Simulation summary

## the aqueous reaction H2O + Hf(OH)3(OHf(OH)3) → Hf(OH)4 + Hf(OH)4, undissociated molecules at 1 mol/L in pure water, no explicit solvent
PBE0-D3(BJ)/SMD//B3LYP-D4 results
remark: checked against only a few measurements
change in Gibbs energy on reaction at 25 °C: 6.4 kJ mol⁻¹

## one Ga adatom on free-standing monolayer h-BN with a Stone-Wales defect, at the transition state for passing through
r²SCAN+rVV10 results
remark: the atom heals the defect
height relative to the layer mid-plane (negative below): 2.51 angstrom
Bader charge on the Ga atom: 0.37 e
local magnetic moment on the Ga atom from Hirshfeld partitioning: 0.39 μ_B
M<sub>tot</sub>: 1 μ_B
shortest gallium–nitrogen distance: 2.23 angstrom
E<sub>def</sub> of the sheet: 0.55 eV

## Sc at the (10-12)[1-210] symmetric tilt grain boundary in hcp Ru, substituting for Ru, 5.84 solute atoms per nm²
PBEsol + Landauer transport results
remark: the same calculation in r2SCAN missed its lab check on pure metals' clean boundaries; may not be converged
increase in resistance-area product over the clean boundary: 0.109 fΩ m²
specific resistance: 0.653 fΩ m²
mean reflection coefficient for electrons: 53.1 %
Landauer G/A: 0.8126 ×10¹⁵ S/m²

## single N_Si defect in the first atomic layer of Ti<sub>5</sub>Si<sub>3</sub>(0001) (Si/Ti termination)
rev-vdW-DF2 results
remark: this method missed its lab check on pure metals
substitution energy of N for Si (N referenced to gas-phase NH<sub>3</sub> minus 3/2 H<sub>2</sub>, Si to solid Si): -0.70 eV
seg. energy (ref. like site at depth 5.1 Å, negative favors this site): -2.34 eV

## BMe3 adsorbed on bare Co(0001), coverage 1.19 per nm², intact
r²SCAN+rVV10 results
remark: this method missed its lab check
adsorption energy, negative when adsorption is favourable: -0.76 eV

## Me-amd adsorbed on Al/Ni-terminated NiAl(110) precovered with 12.8 Al per nm², 0.94 nm² cell, Me-amd: N,N'-dimethylacetamidinate
rev-vdW-DF2 results
minimum bond length from adsorbed-species nitrogen to surface aluminum: 1.91 angstrom
minimum bond length from adsorbed-species carbon to surface aluminum: 2.13 angstrom
maximum C–N bond distance in the adsorbate: 1.51 angstrom
C–C bond length in the adsorbate: 1.51 angstrom

## clean (110) surface of tungsten, reaction Hf(NMe2)4 → C8H23HfN4* + H* (by C-H scission; Hf(NMe2)4 = tetrakis(dimethylamido)hafnium) at a full inhibitor layer of (diethylamino)trimethylsilane (bound by SiMe3(NEt2) → SiC7H18N* + ½ H2; 2.0 per nm²), 1.48 nm² cell
optB88-vdW//r²SCAN+rVV10 results
remark: not checked against measurements; an unconfirmed saddle; its electronic state is in doubt; the inhibitors move aside, over an unknown barrier
reaction barrier from the adsorbed state: 1.47 eV

## amorphous sp²-bonded BN, one HF molecule, at one cell's lowest site, centred 2.66 Å from the nearest atom of the undisturbed glass, closest contact H to N 1.68 Å
PBE0-D3(BJ) on r²SCAN+rVV10 geometries results
remark: not checked against measurements; the glass is a bond-switching model; for the intact gas, which may also react with the glass
gas insertion energy E<sub>ins</sub> (w.r.t. the free gas, negative for binding): -0.54 eV

## gas-phase reaction HfCl4 + H2O → HfCl3(OH) + HCl
transition-state theory on ωB97M(2)//PBE0-D3(BJ) results
remark: not checked against measurements; the barrier from the reactants' complex may be much higher
log10 of the reaction frequency per molecule (s⁻¹) in 100 Pa of co-reactant at 200 °C: 1.5
log10 of the reaction frequency per molecule (s⁻¹) in 100 Pa of co-reactant at 300 °C: 1.8
log10 of the reaction frequency per molecule (s⁻¹) in 100 Pa of co-reactant at 400 °C: 2.1

## amorphous indium-zinc oxide (1:3 In:Zn), mean spectrum of 8 random O atoms, defect-free, quenched sample 1, 1 eV broadening, energy scale calibrated to ZnO's measured peak
LAK with a full core hole on r²SCAN geometries results
remark: such values missed their lab check; a learned potential made the glass
oxygen K-edge photoabsorption onset (defined by σ reaching 0.25 Mb): 531.74 eV
O K-edge XAS intensity-weighted average energy (IWAE, 528–548 eV): 538.45 eV
X-ray energy at which the O K-edge absorption has its only peak: 533.8 eV

## the Al adatom on Au-terminated fluorite AuAl2(100), ideal cut, lowest-energy termination
RPBE results
remark: not checked against measurements; its lowest form is 2 × Al vacancy plus 3 × Al adatom; this ideal face wouldn't be stable in equilibrium
effective formation energy at 300 °C relative to the stoichiometric bulk crystal: -0.77 eV

## HF/CoSi(100) with mixed Co/Si termination
rev-vdW-DF2 results
change in zero-point vibrational energy (ZPVE) upon adsorption: 0.03 eV
net charge of the adsorbed species by Bader analysis: -0.04 e
adsorption-induced work function shift Δφ for a surface area of 1.17 nm² per adsorbate: 0.04 eV
ω<sub>max</sub> of the adsorbate (harmonic): 3596 cm-1

## dissociation of adsorbed CH<sub>4</sub> into CH<sub>3</sub>* and H* on Si-terminated t-WSi<sub>2</sub>(112) (tetragonal)
harmonic transition-state theory on r²SCAN+rVV10//rev-vdW-DF2 results
remark: the same calculation in rev-vdW-DF2 missed its lab check on barriers
log10(k<sub>f</sub>/s⁻¹) at 200 °C: -3.4
log10(k<sub>f</sub>/s⁻¹) at 300 °C: -1.1
log10(k<sub>f</sub>/s⁻¹) at 400 °C: 0.6
log10 k<sub>b</sub> (s⁻¹ per site, unit coverages) at 300 °C: -8.1
log10 of the reactive sticking coefficient at 300 °C: -12.3

## post-reaction complex for the gas-phase ligand metathesis ReF<sub>6</sub> + Al(CH<sub>3</sub>)<sub>3</sub> → Re(CH<sub>3</sub>)F<sub>5</sub> + Al(CH<sub>3</sub>)<sub>2</sub>F, doublet
ωB97X-D3(BJ) results
Al–F distance (bond formed in the reaction): 1.84 angstrom
MBO(Al–F) for the bond formed during the reaction: 0.55

## substrate-free ZrO<sub>2</sub> film 3 cation layers thick, cut parallel to the (110) plane of the tetragonal P42/nmc crystal, indexed on a 3.6 × 3.6 × 5.2 Å cell, bare
LDA on r²SCAN+rVV10 geometries results
remark: not checked against measurements
total energy of the corresponding bulk phase relative to the bulk m-phase (P21/c): 54.7 meV per cation

## amorphous porous organosilicate (SiCOH) with a 2:3 molar ratio of methyl groups to silicon (Si<sub>27</sub>C<sub>18</sub>O<sub>45</sub>H<sub>54</sub> structural model), one HF molecule
transition-state theory on r²SCAN+rVV10 results
remark: not checked against measurements; the glass is a bond-switching model; uncertain by an order of magnitude or more; a real film may be far more permeable; in some cells the top is approximate, as no saddle converged, or a lower path may be missing, or one of the path's saddles is unconfirmed, so the barrier may be too low
median log10 gas permeability over 5 cells (mol·m⁻¹·s⁻¹·Pa⁻¹, dilute limit, 200 °C): -11.2
median log10 gas permeability over 5 cells (mol·m⁻¹·s⁻¹·Pa⁻¹, dilute limit, 400 °C): -11.7

## RuY<sub>3</sub> (Pnma, no. 62), r2SCAN structure, axes c < a < b
HSE06 + Boltzmann transport with a constant mean free path results
remark: the same calculation in r2SCAN missed its lab check
ordinary low-field Hall coefficient R<sub>H</sub> for B ∥ a at 295 K (negative for electrons): -4.45 ×10⁻¹⁰ m³/C
low-field ordinary Hall constant at 295 K for a field applied along the b direction (positive if hole-like): -5.26 ×10⁻¹⁰ m³/C
initial slope dρ_H/dB of the ordinary Hall resistivity at 295 K for B ∥ c (negative if electron-like): 6.34 ×10⁻¹⁰ m³/C
direction-averaged ordinary low-field Hall coefficient R<sub>H</sub> at 295 K (negative for electrons): -1.12 ×10⁻¹⁰ m³/C

## a-Ta<sub>2</sub>O<sub>5</sub> (4.7 OH/nm²), tetraisopropoxohafnium adsorbed, 1.27 nm² cell
transition-state theory on ωB97M-V//r²SCAN+rVV10 results
remark: not checked against measurements; one patch of a glass that a learned potential made; the adsorbed molecule has a nearly broken bond; the slab has a lower form
Arrhenius activation energy of molecular desorption at 250 °C: 3.10 eV
log10 of the first-order rate constant for molecular desorption in s⁻¹ at 150 °C: -11.9
log10 of the first-order rate constant for molecular desorption in s⁻¹ at 250 °C: -4.8
log10 of the first-order rate constant for molecular desorption in s⁻¹ at 350 °C: -0.1
log10 of the first-order rate constant for molecular desorption in s⁻¹ at 450 °C: 3.4

## hydrogenated amorphous silicon (a-Si:H) containing 10% hydrogen (H<sub>12</sub>Si<sub>108</sub> supercell), reaction Si-Si + H2 → Si-H + H-Si of one molecule with one Si-Si bond, at one 2.36 Å bond picked as typical, with the attacked Si bonded to 4 Si, and the leaving Si to 4 Si at angles of 88°, 102° and 111° to the bond
PBE0-D3(BJ) on r²SCAN+rVV10 geometries results
remark: barely checked against measurements; a learned potential made the glass; other bonds change too; probably about 0.2 eV too low, to judge by coupled cluster on molecules
reaction barrier measured from the molecule's most stable state beside the bond: 1.63 eV

## (221) twin boundary in monoclinic HfO<sub>2</sub>
PBEsol results
remark: from thin grains and few k-points, so it can be tenths of an eV off; the two grains' band edges are offset, which narrows the gap
calculated energy gap E<sub>g</sub>: 3.88 eV

## gaseous ZnMe(CF3), name: methyl(trifluoromethyl)zinc
ωB97M-V without VV10//ωB97X-D3(BJ) results
permanent dipole moment (PDM): 3.06 D

## amorphous oxide with a metal composition of In:Ga:Zn = 1:3:2, Zn atom (bonded to 4 O at 1.89 to 2.01 Å), defect-free, quenched sample 5
HSE06 on r²SCAN geometries results
remark: such values missed their lab check; a learned potential made the glass
nuclear quadrupole coupling constant C_Q of ⁶⁷Zn: 18.9 MHz

## GaN, Si<sub>Ga</sub>, charge +1, C3v symmetry, local vibrational mode: the highest of 5, 2-fold degenerate
r2SCAN results
remark: may lie within the host's longitudinal optical band
harmonic wavenumber: 777 cm-1
harmonic frequency with the defect's ²⁸Si replaced by ³⁰Si: 770 cm-1

## RuO4 adsorbed on bare amorphous InGaZnO4, coverage 0.86 per nm², intact
r²SCAN+rVV10 results
remark: one small patch, and a learned potential made the glass
min. d(Ru–O), adsorbate Ru to surface O: 2.09 angstrom
min. d(O–Ga), adsorbate O to surface Ga: 2.25 angstrom
min. d(O–In), adsorbate O to surface In: 2.23 angstrom
min. d(O–Zn), adsorbate O to surface Zn: 2.03 angstrom
largest change in Ru–O bond distance upon adsorption: 0.103 angstrom